Computed values

- tungsten carbide (WC) (space group P-6m2), WC-type phase, under pure shear stress on (10-10) along [0001]: r2SCAN shear modulus G at small strain 318 GPa
- amorphous HfF4 model, ligand transfer F* + HBr → Br* + HF, which hands Br to a top Hf atom (originally bonded to 6 F), 1.39 nm^2 surface supercell: r2SCAN+rVV10 (remark: not checked against measurements; one site of one small amorphous model) E_ads before reaction (negative = bound) -0.53 eV, ΔE_rxn (separated reactants → separated products) 0.17 eV, reaction energy to the adsorbed products, referenced to the separated reactants, excluding desorption -0.43 eV, product desorption energy 0.60 eV
- monoclinic zirconia (space group P21/c), manganese atom occupying a zirconium lattice site, charge 0, spin 3/2, about C1 symmetry, nucleus: Zr with 7 O at 2.06 to 2.28 Å, 3.3 Å from the atom with the most spin: PBEsol on HSE06 geometries (remark: hardly checked against measurements for such a metal; the isotropic part lacks core polarization) axial hyperfine parameter b of ⁹¹Zr (defined by A∥ = a + 2b) -0.54 MHz
- bare (110) surface of RuO2, ordered monolayer of the phosphonic acid C6H7O3P (R-PO(OH)2 → RPO3H* + H*, R = phenyl, H* on a surface anion), 2.55 molecules/nm², 1 per cell: rev-vdW-DF2 (remark: this kind of calculation missed its lab check; r2SCAN+rVV10's magnetism here may be an artefact; without spin, though the layer may be magnetic) monolayer thickness d between the uppermost atoms of the uncoated substrate and of the molecules, neglecting H 5.3 Å
- monoclinic hafnium oxide, nickel at an interstitial site, overall spin moment 0 μB when the defect charge is 0, 1 μB when it is -1: HSE06 (remark: one charge is never the lowest (negative U)) (0/−) thermodynamic transition level above the valence band edge 5.42 eV, (0/−) thermodynamic transition level below the conduction band edge 0.30 eV
- alpha-alumina, platinum atom occupying an aluminum lattice site, charge 0, spin 1/2, about C1 symmetry, nucleus: O with 3 Al at 1.87 to 2.04 Å and 1 Pt at 2.03 Å, 2.03 Å from the atom with the most spin: r2SCAN on HSE06 geometries (remark: in a test radical the isotropic part was over 25% off the all-electron value) ¹⁷O isotropic hyperfine coupling constant -14.8 MHz, anisotropic ¹⁷O hyperfine coupling constant b (A∥ = a + 2b) -3.53 MHz
- otherwise clean GaAs(111)A-2×2, reaction C2H5* + H* → C2H6(g) (recombinative desorption) at two bonded surface atoms (Ga-C2H5 and As-H), periodic surface cell, 1.66 nm²: ωB97M-V//r2SCAN+rVV10 (remark: not checked against measurements) ΔE to the non-interacting products (reaction energy) -0.38 eV, reaction energy to the adsorbed products, before desorption -0.65 eV, desorption energy of the gaseous product 0.28 eV
- gallium nitride (GaN), pair made of a lithium atom occupying a gallium lattice site and lithium at an interstitial site, charge 0, spin 1/2, about Cs symmetry, nucleus: N with 3 Ga at 1.94 to 1.97 Å and 1 Li at 1.96 Å, with the most spin: HSE06 isotropic hyperfine parameter A_iso of ¹⁴N 26.1 MHz, ¹⁴N anisotropic hyperfine constant b (A∥ = a + 2b) 35.4 MHz, ¹⁴N quadrupole coupling constant e²qQ/h 4.16 MHz, EFG asymmetry parameter η 0.06, local spin population from Voronoi analysis 0.748 electrons, local s-channel spin population (PAW-sphere projection) 0.019 electrons
- a bilayer of MoSSe (Se-Mo-S from the bottom) on MoSSe (S-Mo-Se from the bottom) sliding from AbA BcB to AbA CaC stacking, under a vertical pressure of 8 GPa, sites lettered from the bottom, anions in capitals: LDA (remark: the same calculation in r2SCAN+rVV10 missed its lab check) width of a shear stacking boundary according to the Frenkel-Kontorova model 1.86 nm
- supported Ag_4 cluster on a single layer of MoSe2, unreacted on the surface: PBEsol (remark: the same calculation in r2SCAN+rVV10 missed its lab check) energy of the non-flat (heaped or upright) geometry referenced to the flat-lying geometry -0.20 eV
- zircon-type hafnium silicate, pair made of an aluminum atom occupying a silicon lattice site and a titanium atom occupying a hafnium lattice site, charge 0, spin 1/2, about Cs symmetry, nucleus: Ti with 8 O at 1.93 to 2.31 Å, part of the defect, 2.12 Å from the atom with the most spin: r2SCAN on HSE06 geometries (remark: not checked against measurements) e²qQ/h of ⁴⁷Ti 27.9 MHz
- bare Ti(0001) slab, surface Ti atom (bonded to 9 Ti, and to S of the adsorbate; 0.2 Å above the adsorbate-free surface's top heavy atom; one of 2 alike) beside reacted EtSH (split into C2H5S (on Ti) and H (on Ti)), coverage 0.84 × 10¹⁴ cm⁻²: r2SCAN on r2SCAN+rVV10 geometries (remark: other products may be lower) ground-state Bader charge of Ti 0.31 e, final-state Bader charge of Ti, including the core-hole charge -0.31 e
- one Co adatom on 0.25 ML C/Rh(111): PBEsol (remark: the same calculation in r2SCAN+rVV10 missed its lab check on metal adatoms; the added element's arrangement is assumed) energy change on adsorbing an isolated atom on the surface (negative if bound) -6.889 eV
- OH-terminated α-cristobalite SiO2(101) bearing 4.9 single Si–OH groups per square nanometer, surface O atom (bonded to Si, and to Hf of the adsorbate; 0.4 Å below the adsorbate-free surface's top heavy atom) beside the adsorbed product of the step O-Hf(NEtMe)3* + O → O-HfO(NEtMe)2* + NEtMe (earlier: Hf(NEtMe)4 binds at O-H and loses NEtMe as HNEtMe), coverage 0.61 × 10¹⁴ cm⁻²: r2SCAN+rVV10 (remark: the product may have lower forms) oxygen–silicon bond length 1.60 Å, oxygen–hafnium bond distance to the adsorbate 2.00 Å
- [TaO(C2H3O2)(OH)4]2- in aqueous media, distorted octahedral, singlet, ligand bound by 1 carboxyl O; ligand, in any protonation state: acetate: ωB97M-V/SMD//B3LYP-D4 with no outer waters WBI(Ta–O_carboxyl) 0.25, Wiberg index of the tantalum–oxo bond 1.59, Ta–OH Wiberg bond index (min) 0.62, maximum tantalum–hydroxide bond order (Wiberg) 0.76
- amorphous solid Ti45N30O25, melt-and-quench method: PBEsol (remark: a learned potential made the glass) O-to-closest-O separation (typ.) 2.58 Å, characteristic distance from O to its nearest N neighbour 2.66 Å, characteristic distance from O to its nearest Ti neighbour 1.95 Å, N-to-closest-N separation (typ.) 2.76 Å, characteristic distance from N to its nearest Ti neighbour 1.96 Å, Ti-to-closest-Ti separation (typ.) 2.77 Å